First-principles data

## Ta4W5 [P-3m1]
EAM (force field) results
C44: 101.9 GPa
isotropic Poisson ratio (VRH): 0.307
polycrystalline longitudinal elastic wave velocity vl: 4.665 km/s
polycrystalline shear wave velocity: 2.460 km/s
elastic Debye temperature θD: 320.4 K

## Be4Te3O [P-43m]
r2SCAN meta-GGA results
mixing enthalpy with respect to F-43m BeTe and F-43m BeO: 436.5 meV atom⁻¹

## defect chalcopyrite CdGa2S4 [I-4]
PET-OMAD-S (machine-learned potential) results
C44: 32.28 GPa
isotropic Poisson ratio (VRH): 0.262
polycrystalline longitudinal elastic wave velocity vl: 4.147 km/s
polycrystalline shear wave velocity: 2.354 km/s
elastic Debye temperature θD: 277.2 K
experiment: CdGa2S4 (phase not stated): Debye temperature = 394 K (100 K, calorimetric, effective value from heat capacity at the stated temperature)

## KSrHgP [F-43m]
r2SCAN meta-GGA results
frequency of the lowest Γ-point optical mode (negative values denote imaginary frequencies): 70.89 1/cm
average κL at 300 K: 0.651 W/mK
mean phonon thermal conductivity κph at 300 K, excluding phonon-isotope scattering: 0.652 W/mK

## LiZnSeCl [R3m]
PET-OMAD-S (machine-learned potential) results
heat of formation: -1.2 eV/atom

## chromium diselenide (CrSe2) [R-3m]
DFT-LDA results
density of states within about 0.2 eV of the Fermi energy: 0.780 states/eV per atom
avg. Fermi velocity vF: 2.534 10⁵ m/s
spin polarization near the Fermi level: 79.75 %
max. atomic spin moment ms: 2.327 Bohr magnetons

## SrTiN2 [P4/nmm]
DFT (PBEsol) results
mean atomic volume: 14 Å³/atom

## MgSe2 [Pnnm], keeping the MgTe2 lattice
r2SCAN meta-GGA results
computed Eg^dir: 1.230 eV